Formula	Case	Theory	Remark	Energy relative to the bulk rutile (P42/mnm) phase and free H2O at 0 K [meV per cation]
free-standing GeO₂(110) thin film (rutile, P42/mnm, 4 cation layers)	2×1 supercell, 4 H₂O adsorbed on each surface per 36 Å² cell	PBEsol on r²SCAN+rVV10 geometries	not checked against measurements	-254.1